Computed values

We ran MACE-MPA-0 (machine-learned potential) on the neutral lanthanum vacancy (14-fold site) in orthorhombic La3Ir4P4 [Immm, orthorhombic] (vs. pure elements, 33 atoms/cell) and found that its formation energy E_f is 4.3 eV.
We ran hybrid DFT (HSE06) on a neutral Se vacancy in Zn2SnSe4 [I-42m] (35-atom cell, from the pure elements) and found that its formation energy E_f is 1.8 eV.
When neutral platinum on the nickel site in rhombohedral Pt4Ni3 [R3, rhombohedral] (Pt-rich limit, 28-atom supercell) is calculated with PET-OMat-S (machine-learned potential), the formation energy E_f is 0.0 eV.
We ran r²SCAN+D3(BJ)-ATM on a neutral argon interstitial in rhombohedral KMg2Cd2As3 [R-3m, rhombohedral] (vs. pure elements, 32 atoms/cell) and found that its formation energy E_f is 2.3 eV.
When a neutral Zr vacancy (site 2 of 3) in Zr7TiN8 [P4/mmm] (32-atom cell, from the pure elements) is calculated with SevenNet-l3i5 (machine-learned potential), the formation energy E_f is 3.3 eV.
We ran DFT (r2SCAN) on a neutral carbon interstitial in rhombohedral Mg2Pt3Ga2 [R-3m, rhombohedral] (vs. pure elements, 28 atoms/cell) and found that its formation energy E_f is 3.6 eV.
We ran AM05 on a neutral oxygen self-interstitial in orthorhombic gallium tantalate (GaTaO4) [Pnc2, orthorhombic] (vs. pure elements, 24 atoms/cell) (remark: doubtful: it includes the strain energy of another functional's geometry) and found that its formation energy E_f is 1.7 eV.
When neutral tellurium on the bromine site in tetragonal Tl5Te2Br [I4/mcm, tetragonal] (vs. pure elements, 32 atoms/cell) is calculated with TM (remark: doubtful: it includes the strain energy of another functional's geometry), the formation energy E_f is 1.5 eV.
When a neutral Li interstitial in SiSn [Fmmm] (48-atom cell, Si-rich) is calculated with optB86b-vdW (remark: doubtful: it includes the strain energy of another functional's geometry), the formation energy E_f is -0.4 eV.
When the neutral calcium vacancy in cubic Ca6Ag16N [Im-3m, cubic] (vs. pure elements, 46 atoms/cell) is calculated with DFT (r2SCAN), the formation energy E_f is 2.0 eV.
When the neutral magnesium vacancy in tetragonal Mg2Pt5Cu [I4/mmm, tetragonal] (vs. pure elements, 32 atoms/cell) is calculated with DFT (PBEsol), the formation energy E_f is 3.4 eV.
When the neutral iridium vacancy in tetragonal CaIr2SiGe [I4mm, tetragonal] (vs. pure elements, 25 atoms/cell) is calculated with MS1 (remark: doubtful: it includes the strain energy of another functional's geometry), the formation energy E_f is 2.0 eV.
When neutral rhodium on the platinum site (site 5 of 5) in tetragonal WRhPt14 [P4/mmm, tetragonal] (vs. pure elements, 32 atoms/cell) is calculated with r²SCAN+SOC (remark: doubtful: it includes the strain energy of another functional's geometry), the formation energy E_f is -0.1 eV.
When a neutral H interstitial in Cs3H2Br [P-3m1] (24-atom cell, from the pure elements) is calculated with SevenNet-0 (machine-learned potential), the formation energy E_f is 0.0 eV.
When the neutral oxygen vacancy (5-fold site) in Dion–Jacobson phase CsSr2Nb3O10 (vs. pure elements, 32 atoms/cell) is calculated with DFT (r2SCAN), the formation energy E_f is 5.6 eV.
When the neutral lead vacancy (site 2 of 4) in monoclinic Pb4Cd2Se3Te3 [Cm, monoclinic] (vs. pure elements, 36 atoms/cell) is calculated with DFT (r2SCAN), the formation energy E_f is 1.7 eV.
We ran DFT (r2SCAN) on neutral manganese on the tellurium site in tetragonal CuMnTe2 [P-4m2, tetragonal] (vs. pure elements, 32 atoms/cell) and found that its formation energy E_f is 2.2 eV.
We ran DFT (r2SCAN) on a neutral S vacancy (site 3 of 7) in Cd7HgS7Se [R3m] (48-atom cell, from the pure elements) and found that its formation energy E_f is 3.0 eV.
When neutral gallium on the indium site (next to 4 Sb) in tetragonal In4GaAs2Sb3 [I-4m2, tetragonal] (vs. pure elements, 30 atoms/cell) is calculated with hybrid DFT (HSE06) (remark: doubtful: it includes the strain energy of another functional's geometry), the formation energy E_f is -0.1 eV.
When the neutral aluminum vacancy in cubic Sc2IrAl [Fm-3m, cubic] (vs. pure elements, 32 atoms/cell) is calculated with hybrid DFT (HSE06) (remark: doubtful: it includes the strain energy of another functional's geometry), the formation energy E_f is 0.8 eV.
We ran hybrid DFT (HSE06) on a neutral nitrogen self-interstitial in cubic Ti3HfCN3 [Pm-3m, cubic] (vs. pure elements, 32 atoms/cell) (remark: doubtful: it includes the strain energy of another functional's geometry) and found that its formation energy E_f is 2.9 eV.
We ran DFT (r2SCAN) on the neutral arsenic vacancy (site 4 of 7) in triclinic In3Ga3AlAs7 [P1, triclinic] (vs. pure elements, 28 atoms/cell) and found that its formation energy E_f is 3.2 eV.
We ran PET-OMat-S (machine-learned potential) on a neutral Ru vacancy in Y2Ru3Cu [R-3m] (24-atom cell, from the pure elements) and found that its formation energy E_f is 1.6 eV.
We ran DFT (PBEsol) on the neutral bromine vacancy (site 1 of 2) in tetragonal Cs2NbSBr5 [I4mm, tetragonal] (vs. pure elements, 36 atoms/cell) and found that its formation energy E_f is 1.4 eV.